Calculated properties

3C-silicon carbide [F-43m], B–B complex (B_C–B_C), 3C polytype, charge +1, spin 1/2, about Cs symmetry, nucleus: Si with 3 C at 1.88 to 1.89 Å and 1 B at 1.94 Å, 1.94 Å from the atom with the most spin, mean of 2 alike by DD-PBE0 on HSE06 geometries (remark: probably depends on the cell's size; the isotropic part lacks core polarization) -> Si-29 contact hyperfine constant 8.46 MHz, axial component b of the ²⁹Si hyperfine tensor (A∥ = a + 2b) -0.38 MHz
vacuum-separated ZrO2 (001) slab containing 6 cation planes and constructed from the non-centrosymmetric orthorhombic structure (space group Pca2_1), polar axis c, 1×2 cell, with 2 × (OH⁻ added on the positive face and H⁺ added on the negative face), doped with 1 Nb for Zr and 1 N for O per 53 Å² cell, dopants in the outermost cation layer at the polarization's positive face by r2SCAN on r2SCAN+rVV10 geometries (remark: the same calculation in r2SCAN+rVV10 missed its lab check; includes a lasting rearrangement of the host) -> segregation energy from the film center, negative if favorable -1.152 eV per Nb
Pd atom inserted into amorphous Ru80P20, relaxed from the largest voids, mean over sites by RPBE on r2SCAN geometries (remark: not checked against measurements; a learned potential made the glass; some hops don't start from their lowest state) -> solution energy at the transition state of the lowest-barrier hop (bulk Pd reference) 1.94 eV
O adsorbed at 14.4 per nm² on Cl-terminated Ge(111) (one Cl on each top Ge), reaction 1/2 O2(g) → O(surface), 1.25 nm² cell by RPBE//r2SCAN+rVV10 (remark: r2SCAN+rVV10 missed its lab check on metals; a rebuilt layer, which a real surface needn't reach) -> ΔE_r averaged over coverage from 0 to this value -1.93 eV, average ΔE of reaction over the coverage range from 7.2 per nm² to the present coverage -2.18 eV